compound; space group; case; theory; remark; result
MgAl2O4 spinel; Fd-3m; Cu on Mg's site; DD-RSH-CAM; this method missed its lab check on levels; "E_ZPL (hole capture, initial charge -1) 6.61 eV; lattice reorganization energy λ (h⁺ capture, initial q = -1) 1.14 eV; mean phonon energy ħω for hole capture at q = -1 88 meV; lower bound on the Huang–Rhys factor S for hole capture in charge state -1 12.8; classical barrier for nonradiative hole capture in charge state -1 6.60 eV; emission maximum assuming radiative hole capture by a center of charge -1 5.47 eV"
adsorbed P atom on the Al(111) surface; -; 2.0 P/nm², most stable site; rev-vdW-DF2; -; "P height above the topmost atoms of the clean surface 1.61 angstrom; distance between P and the closest Al atom 2.36 angstrom; P Bader charge -1.73 e"
amorphous MoO₃ surface bearing 4.1 OH groups per square nanometer, a model of the native oxide on Mo metal; -; "reaction MoCl5 → MoCl4* + Cl* at a full inhibitor layer of aniline (bound by aniline + OH* → C6H6N* + H2O; 2.7 per nm²), less one molecule per cell,, 1.46 nm² surface unit cell, gas-phase pressure of 10 Pa"; transition-state theory on r2SCAN+rVV10; "not checked against measurements; a structure isn't fully relaxed; from a constrained structure, not a true saddle; one patch of a glass that a learned potential made; with estimated vibrations"; "log10 of the prefactor of the reaction from the adsorbed state in s⁻¹ at 400 °C 13.2; log10(k/s⁻¹) from the adsorbed state at 400 °C 4.0"
IGZO; P2/m; Ir-for-Ga substitution (Ir_Ga), Ga and Zn ordered in rows, charge +1, spin 1/2, about Cs symmetry, nucleus: O with 1 Ga at 1.89 Å, 1 Ir at 1.94 Å and 1 Zn at 2.06 Å, 1.94 Å from the atom with the most spin, mean of 2 alike; PBEsol on HSE06 geometries; -; "¹⁷O isotropic hyperfine coupling constant -40.6 MHz; b(¹⁷O) in A∥ = a + 2b -13.6 MHz; nuclear quadrupole coupling constant of ¹⁷O 7.67 MHz; spin density integrated over the atom's Voronoi cell 0.088 electrons"
C; Fd-3m; H on C's site; DD-RSH-CAM; this method missed its lab check on levels; "zero-phonon line for electron capture in charge state 0 3.00 eV; reorganisation energy λ for electron capture by a centre of charge 0 0.12 eV; mean phonon energy E_ph for capture of an electron by the 0 charge state 120 meV; lower bound on the Huang–Rhys factor S for electron capture in charge state 0 1.0; classical electron capture barrier for charge state 0 17.40 eV; peak emission energy E_em for electron capture at charge 0 (if radiative) 2.88 eV"
amorphous SiO₂ surface with an OH density of 4.1 nm⁻²; -; "reaction [CH3O3S]* + Hf(NMe2)4 → NMe2* + [CH3O3S]Hf(NMe2)3 (Hf(NMe2)4 = tetrakis(dimethylamido)hafnium) at a full inhibitor layer of methanesulfonic acid (bound by MeSO3H + OH* → CH3SO3* + H2O; 3.4 per nm²), less one molecule per cell,, 1.45 nm² surface unit cell, gas-phase pressure of 10 Pa"; transition-state theory on HSE06-D3(BJ)//r2SCAN+rVV10; "not checked against measurements; a higher saddle may lie on the way; an unconfirmed saddle; one patch of a glass that a learned potential made; the slab has a lower form; with estimated vibrations"; log10(k/s⁻¹) from the adsorbed state at 250 °C 10.9
hydroxylated m-ZrO₂(-111) with 4.5 bridging OH/nm²; -; "reaction O-H* + MoCl5 → O-MoCl4* + HCl at a full inhibitor layer of acetylacetone (enol) (bound by Hacac + OH* → C5H7O2* + H2O; 3.0 per nm²), surface cell area 1.33 nm²"; rev-vdW-DF2//r2SCAN+rVV10; not checked against measurements; overall reaction energy, separated reactants to separated products 0.39 eV
Σ51 (551)[1-10] symmetric tilt grain boundary in rock-salt TaC; -; -; r²SCAN; not checked against measurements; separation energy 5.09 J/m^2
4H-silicon carbide; -; Sc-for-C substitution (Sc_C), Wyckoff 2b site, 4-fold coordinated by Si, mean neighbour distance 1.88 Å; DD-RSH-CAM; "less sure for a partly filled d or f shell; a charge may not be stable; a lower state may be missing; this method missed its lab check"; "(+4/+3) charge transition level above the VBM 0.11 eV; (+4/+3) charge transition level below the CBM 3.23 eV"
one Hf atom on free-standing pristine monolayer 1H-WSe2; -; -; HSE06+rVV10 on r2SCAN+rVV10 geometries; "the same calculation in r2SCAN+rVV10 missed its lab check; a lower state that displaces an atom of the sheet isn't counted"; E_b at the lowest-energy site, relative to the free atom (positive = bound) 3.15 eV
rhodium; Fm-3m; B diffusing interstitially; RPBE on rescaled r2SCAN geometries; the same calculation in r2SCAN missed its lab check on diffusivities; "migration energy for three-dimensional diffusion excluding zero-point energy 2.07 eV; ZPE-corrected 3D migration barrier (ZPE from r2SCAN) 2.04 eV"
boron carbide; Cm; Cl-for-C substitution (Cl_C), at the 2a Wyckoff position with 4 B nearest neighbours, average distance 1.56 Å; r²SCAN; -; "Bader charge of the Cl atom in charge state +3 -0.87 e; Bader charge of the Cl atom in charge state +2 -0.81 e; Bader charge of the Cl atom in charge state +1 -0.81 e; Bader charge of the Cl atom in charge state 0 -0.80 e; Bader charge of the Cl atom in charge state -2 -0.81 e"
reaction Ni(CO)* → Ni* + CO* on Ni/Si-terminated NiSi(111) precovered with 13.0 Si per nm²; -; supercell area of 1.16 nm²; harmonic transition-state theory on RPBE//rev-vdW-DF2; only an estimate, as no saddle converged; "log10(k_f/s⁻¹) at 200 °C -4.7; log10(k_f/s⁻¹) at 300 °C -1.7; log10(k_f/s⁻¹) at 400 °C 0.3; base-10 logarithm of the per-site reverse rate constant in s⁻¹ at 300 °C and unit coverages 9.0"
the reaction HCOOH* → CHOH* + O* on Ir(111); -; -; rev-vdW-DF2; -; "O-C separation at the saddle point for the dissociating bond 2.01 angstrom; imaginary frequency of the transition state (magnitude, rigid slab) 332 cm-1; net charge on the adsorbate at the saddle point (Bader partitioning) -0.52 e; zero-point vibrational energy correction to the forward reaction barrier -0.04 eV"
loss of one Cl atom from adsorbed SiClF₃ to the Co/Si-terminated CoSi(100) surface, leaving SiF₃* and Cl*; -; -; rev-vdW-DF2; not checked against measurements; reaction energy with each species adsorbed separately -1.01 eV
CO adsorbed on fluorinated monoclinic HfO2(001), with 7.6 bridging F per nm²; -; coverage 0.95 per nm², intact; r2SCAN+rVV10; "one of several forms of this termination; the surface is metastable, as it has a lower form"; "distortion energy of the surface on adsorption 0.08 eV; deformation energy of the adsorbate 0.00 eV; E_int between the deformed adsorbate and surface -0.71 eV; nonlocal dispersion component of E_ads -0.14 eV; ΔZPE of adsorption 0.06 eV; highest harmonic wavenumber of the adsorbate 2245 cm-1"
the reaction CH3CHCH* → CH2CHCH* + H* on Si/Ti-terminated C54-TiSi2(131) (axes a < b < c); -; -; RPBE//rev-vdW-DF2; not checked against measurements; reaction energy with each species adsorbed separately 0.13 eV
titanium aluminide; P4/mmm; single Ti self-diffusion hop by the vacancy mechanism, jump vector (1, 0, 0) in fractional coordinates, jump length 2.81 Å; GGA-PBEsol; "not checked against measurements; not relaxed in its magnetic state"; activation barrier for the jump 1.12 eV
Si(100)-(2×1) with every dimer capped by one OH and one H, the OH groups aligned on one side of the row; -; "O atom (in C4H8O; bonded to C, and to Si of the surface) of reacted butanal (inserted into a surface Si-Si bond), adsorption density 0.85 nm⁻²"; r2SCAN+rVV10; other products may be lower; "d_O-C 1.43 angstrom; O–Si bond length to the surface 1.64 angstrom; height h above the top non-H atom of the adsorbate-free slab -0.5 angstrom"
gaseous TaMe4; -; name: tetramethyltantalum; r2SCAN-D4//ωB97X-D3(BJ); not checked against measurements; VDE (anion) 0.46 eV
the aqueous cleavage of the Sn-O bond of Sn(CH3)(OH)2-OSn(OH)2CH3 (a cluster model of a tin-oxo resist) by HO2⁻ (keeping its O-O bond); -; 3 further explicit waters, etchant at 1 mol/L, a path on which the metal first binds the new group; ωB97M-V/C-PCM//B3LYP-D4; "this method missed its lab check; rough, as its top isn't a saddle; the metal has fewer neighbors than in many solids, so may react far more easily than its film; the metal may hold too few waters; ωB97M-V's barriers on metals are below measured ones; forms with a further bridge, which can be much lower, were left out"; "Gibbs free energy barrier at 25 °C (largest rise from the reactants or any preceding minimum) 44.7 kJ/mol; decadic logarithm of the Eyring–Polanyi rate per bond in s⁻¹ at 25 °C with etchant at 1 mol dm⁻³ 5.0"
reaction CH₃C(O)OOH + SiH(OH)(CH₃)(SiH₃) → CH₃COOH + Si(OH)₂(CH₃)(SiH₃) in aqueous solution; -; 1 M in pure H2O, no dissociation, no explicit solvent waters; ωB97M-V/C-PCM//B3LYP-D4; checked against only a few measurements; Δ_rG(25 °C) -440.3 kJ/mol
O vacancy in the near-interface region of crystalline monoclinic HfO₂(001) on amorphous SiO₂; -; 5.9 Å into the monoclinic HfO2 from interface 2, at a site bonded to 3 Hf, Fermi level at the VBM of monoclinic HfO2, against O2 molecules; r²SCAN; "one site in one model; not checked against measurements"; "defect formation energy in charge state +2 0.29 eV; defect formation energy in charge state +1 3.30 eV; defect formation energy in charge state 0 6.76 eV; defect formation energy in charge state -1 11.31 eV; defect formation energy in charge state -2 16.05 eV"
CH₂C(C)C(CHC)CHCHCC(a) → CCHCCHCHCC(a) + CH₂CC(a) on the ruthenium (10-11) surface; -; -; harmonic transition-state theory on r2SCAN+rVV10//rev-vdW-DF2; the same calculation in rev-vdW-DF2 missed its lab check on barriers; "log10(k_f/s⁻¹) at 200 °C 5.4; log10(k_f/s⁻¹) at 300 °C 6.6; log10(k_f/s⁻¹) at 400 °C 7.5; base-10 logarithm of the per-site reverse rate constant in s⁻¹ at 300 °C and unit coverages 0.7"